Computed values

the gas-phase dissociative ionization e⁻ + Ti(NMe2)2 → Ti(NMe2) + NMe2⁺ (rearranged) + 2 e⁻ was studied in CCSD(T)//ωB97X-D3(BJ) (remark: not checked against measurements; a ground state's spin is unsure), where its 0 K thermochemical threshold energy equals 9.54 eV.

the gas-phase dissociative electron attachment e⁻ + Co(CO)(NO)(PMe3) → Co(NO)(PMe3)⁻ + CO was studied in ωB97M-V//ωB97X-D3(BJ) (remark: not checked against measurements; far from the other functionals; spin-contaminated; a structure keeps a stray imaginary mode), where its 0 K thermochemical threshold energy equals 1.05 eV.

the gas-phase ion-pair formation e⁻ + SeMe(NEt2) → SeMe⁻ + NEt2⁺ (rearranged) + e⁻ was studied in B2GP-PLYP-D3(BJ)//ωB97X-D3(BJ) (remark: not checked against measurements), where its 0 K thermochemical threshold energy equals 5.41 eV.

Within ωB97M-V//ωB97X-D3(BJ), the gas-phase dissociative electron attachment e⁻ + IrCp(CO)(thf) → IrCp(CO)⁻ + THF (thf: tetrahydrofuran) (remark: not checked against measurements) is found to have a 0 K thermochemical threshold energy of -0.37 eV.

the gas-phase dissociative electron attachment e⁻ + Cu(dmae)2 → Cu(dmae) + dmae⁻ (dmae: 2-dimethylaminoethoxo) was studied in ωB97M-V//ωB97X-D3(BJ) (remark: not checked against measurements), where its 0 K thermochemical threshold energy equals 1.91 eV.

Within PBE0-D3(BJ)//ωB97X-D3(BJ), the gas-phase DEA channel La(OAc)3 + e⁻ → La(OAc)2 + OAc⁻ (remark: not checked against measurements) is found to have a 0 K thermochemical threshold energy of 2.70 eV.

the gas-phase dissociative electron attachment e⁻ + Mg(OH)(Me-amd) → Mg(Me-amd) + OH⁻ (Me-amd: N,N'-dimethylacetamidinato) was studied in CCSD(T)//ωB97X-D3(BJ) (remark: not checked against measurements), where its 0 K thermochemical threshold energy equals 3.20 eV.

the gas-phase dissociative electron attachment e⁻ + CrO2(OiPr)2 → CrO(OiPr)2 + O⁻ was studied in PBE0-D3(BJ)//ωB97X-D3(BJ) (remark: not checked against measurements; the double hybrid and the other functionals disagree), where its 0 K thermochemical threshold energy equals 2.83 eV.

Within PBE0-D3(BJ)//ωB97X-D3(BJ), the gas-phase dissociative electron attachment e⁻ + MnCp(CO)2(OH2) → MnCp(CO)(OH2)⁻ (as loosely held pieces) + CO (remark: not checked against measurements; the double hybrid and the other functionals disagree) is found to have a 0 K thermochemical threshold energy of 0.39 eV.

Within CCSD(T)//ωB97X-D3(BJ), the gas-phase electron-impact dissociative ionization e + WHCl5 → WHCl4⁺ + Cl + 2e (remark: not checked against measurements) is found to have a 0 K thermochemical threshold energy of 10.33 eV.

Within PBE0-D3(BJ)//ωB97X-D3(BJ), the gas-phase dissociative electron attachment e⁻ + YH(OiPr)2 → Y(OiPr)2⁻ + H (remark: not checked against measurements) is found to have a 0 K thermochemical threshold energy of 2.03 eV.

Within r²SCAN-D4//ωB97X-D3(BJ), the gas-phase dissociative electron attachment e⁻ + Nb(O)Et3 → Nb(O)Et2 + C2H5⁻ (remark: not checked against measurements) is found to have a 0 K thermochemical threshold energy of 2.93 eV.